At the r2SCAN+rVV10 level, the 121Sb Mössbauer resonance in CdNaSb (space group #62) shows a Sb Mössbauer isomer shift with respect to InSb of 0.77 mm/s, a signed quadrupole coupling constant (QCC) of Sb of 4.48 mm/s, a principal component of the electric field gradient at the antimony site of -10.2 ×10²¹ V/m² and a (V_xx − V_yy)/V_zz at the Sb site of 0.67. According to DFT-r2SCAN, the 121Sb Mössbauer spectrum of Sc6SbAs5 (space group C2/m) has a Sb Mössbauer isomer shift with respect to InSb of 1.19 mm/s and a signed quadrupole coupling constant (QCC) of Sb of -0.16 mm/s. According to r2SCAN+rVV10, the 121Sb Mössbauer resonance in Ag2BiCs4Sb (space group #38) has a Sb Mössbauer isomer shift with respect to InSb of 0.93 mm/s, a signed quadrupole coupling constant (QCC) of Sb of 4.66 mm/s, a principal component of the electric field gradient at the antimony site of -10.6 ×10²¹ V/m² and a (V_xx − V_yy)/V_zz at the Sb site of 0.88. According to r2SCAN+rVV10, the 121Sb Mössbauer resonance in Nb2S7Sb2 (space group #44) has a Sb Mössbauer isomer shift with respect to InSb of -3.91 mm/s, a signed quadrupole coupling constant (QCC) of Sb of 9.29 mm/s, a principal component of the electric field gradient at the antimony site of -21.2 ×10²¹ V/m² and a (V_xx − V_yy)/V_zz at the Sb site of 0.36. According to DFT-r2SCAN, the 121Sb Mössbauer resonance in Co6SbSc12 (space group #204) has a Sb Mössbauer isomer shift with respect to InSb of 1.91 mm/s and a signed quadrupole coupling constant (QCC) of Sb of 0.00 mm/s. At the DFT-r2SCAN level, the 121Sb Mössbauer resonance in Mn2O14Pr3Sb3 (space group #166) shows a Sb Mössbauer isomer shift with respect to InSb of 7.86 mm/s, a signed quadrupole coupling constant (QCC) of Sb of 6.76 mm/s, a principal component of the electric field gradient at the antimony site of -15.4 ×10²¹ V/m² and a (V_xx − V_yy)/V_zz at the Sb site of 0.03. According to DFT-r2SCAN, the 121Sb Mössbauer resonance in Pd8Sb2Sn (space group #8) has a Sb Mössbauer isomer shift with respect to InSb of 1.83 mm/s, a signed quadrupole coupling constant (QCC) of Sb of 3.52 mm/s, a principal component of the electric field gradient at the antimony site of -8.03 ×10²¹ V/m² and a (V_xx − V_yy)/V_zz at the Sb site of 0.82. At the DFT-r2SCAN level, the 121Sb Mössbauer resonance in Fe2MnSb (space group #225) shows a Sb Mössbauer isomer shift with respect to InSb of 3.69 mm/s, a signed quadrupole coupling constant (QCC) of Sb of -0.95 mm/s, a principal component of the electric field gradient at the antimony site of 2.16 ×10²¹ V/m² and a (V_xx − V_yy)/V_zz at the Sb site of 0.00. According to DFT-r2SCAN, the 121Sb Mössbauer spectrum of AgSb(PO4)2 (space group P-3) has a Sb Mössbauer isomer shift with respect to InSb of 9.29 mm/s, a signed quadrupole coupling constant (QCC) of Sb of 0.87 mm/s, a principal component of the electric field gradient at the antimony site of -1.99 ×10²¹ V/m² and a (V_xx − V_yy)/V_zz at the Sb site of 0.00. According to DFT-r2SCAN, the 121Sb Mössbauer resonance in Rh2SbSc (space group #139) has a Sb Mössbauer isomer shift with respect to InSb of 2.72 mm/s, a signed quadrupole coupling constant (QCC) of Sb of -1.31 mm/s, a principal component of the electric field gradient at the antimony site of 3.00 ×10²¹ V/m² and a (V_xx − V_yy)/V_zz at the Sb site of 0.00. At the r2SCAN+rVV10 level, the 121Sb Mössbauer resonance in PSb2Te3Y6 (space group #12) shows a Sb Mössbauer isomer shift with respect to InSb of 1.68 mm/s, a signed quadrupole coupling constant (QCC) of Sb of -0.81 mm/s, a principal component of the electric field gradient at the antimony site of 1.85 ×10²¹ V/m² and a (V_xx − V_yy)/V_zz at the Sb site of 0.92. At the DFT-r2SCAN level, the 121Sb Mössbauer spectrum of SrPt2SnSb (space group P21/m) shows a Sb Mössbauer isomer shift with respect to InSb of 1.37 mm/s, a signed quadrupole coupling constant (QCC) of Sb of -1.72 mm/s, a principal component of the electric field gradient at the antimony site of 3.92 ×10²¹ V/m² and a (V_xx − V_yy)/V_zz at the Sb site of 0.19.